Calculations on a Sn atom occupying an As lattice site (SnAs) in ordered InAs<sub>0.25</sub>P<sub>0.75</sub> (space group P-43m) (1 in 4) with r2SCAN yield a unit-cell parameter a of 5.983 angstrom, an average distance from the dopant site to its 4 nearest neighbors of 2.727 angstrom and a ΔV/V (per-atom volumes) of 1.463 %.
Calculations on a (001) slab of ferrite (Fe) (8.5 Å film) with PBE yield an E<sub>surf</sub> of 2.5 J/m². When Fe (Im-3m) is measured, the mean surface energy is 1.95 J/m² (in ultra high vacuum or helium).
With GLLB-SC, we obtain for TlYS2 (space group R-3m) a calculated direct band gap of 3.927 eV.
With LDA, we obtain for an O atom occupying a N lattice site (ON) (next to 6 Mo) in ordered W<sub>0.25</sub>Mo<sub>0.75</sub>N (space group P-6m2) (1 in 16) a N(E) within ~0.4 eV of E<sub>F</sub> of 0.428 states/eV per atom.
Calculations on a two-dimensional structure of MoSTe (space group P-3m1) (5 layers) with PBE+D3(BJ) yield an average nearest-neighbor distance of 2.514 angstrom, an out-of-plane distance between the outermost atoms of 29.28 angstrom and an average layer spacing d<sub>avg</sub> of 6.472 angstrom.
With LDA, we obtain for Ga<sub>2</sub>AlN<sub>3</sub> (11-20) (space group P3m1) (6.3 Å film) (remark: doubtful: it includes the strain energy of another functional's geometry) an E<sub>surf</sub> of 2.3 J/m².
With PBE, we obtain for the (001) surface of SnGeSi (space group C2/m) (16.0 Å film, hydrogen-capped) an electron affinity of 3.8 eV.
With r2SCAN, we obtain for a Hf atom occupying an Y lattice site (HfY) (site 1 of 3) in Y<sub>3</sub>Sc<sub>4</sub>N<sub>7</sub> (space group R3m) (16.7% Hf) a unit-cell parameter a of 3.282 angstrom, a lattice constant c of 56.39 angstrom, an average distance from the dopant site to its 6 nearest neighbors of 2.259 angstrom and a ΔV/V (per-atom volumes) of -1.902 %.
Calculations on ordered W<sub>0.6</sub>Mo<sub>0.4</sub> (space group C2/m) with PET-OMAD-S (machine-learned potential) yield a volume per atom of 16 Å³/atom.
With LDA, we obtain for a La atom occupying a Ba lattice site (LaBa) in BaPd<sub>2</sub>P<sub>2</sub> (space group P4/mmm) (25% La) a N(E) within ~0.4 eV of E<sub>F</sub> of 0.362 states/eV per atom.
Calculations on CsRbCd8As6 (space group P2/m) with PBEsol yield a crystal density of 6.028 g/cm3, an average nearest-neighbor distance of 2.784 angstrom, a unit-cell parameter a of 7.754 angstrom, a length of lattice vector b of 4.480 angstrom, a lattice constant c of 12.70 angstrom and a conventional-cell β of 101.8 °.
With PBEsol, we obtain for Sn2GeSi5 (space group Amm2) a bulk elastic modulus of 73 GPa.
With PBE, we obtain for MgZnO2 (space group P4/mmm) a volume per atom of 10 Å³/atom.
Calculations on CoNiSi (100) (space group Pmn2<sub>1</sub>) (5.5 Å film) with r2SCAN yield a N(E) within ~0.2 eV of E<sub>F</sub> of 1.150 states/eV per atom.
Calculations on the (100) surface of Te2Se (space group C2) (14.4 Å film) with PBEsol yield an E<sub>surf</sub> of 0.2 J/m².
Calculations on a neutral missing Te atom (VTe) (site 4 of 4) in BiSbSeTe<sub>2</sub> (space group P1) (30-atom cell, from the pure elements) with PET-OMat-S (machine-learned potential) yield a formation enthalpy of 1.5 eV.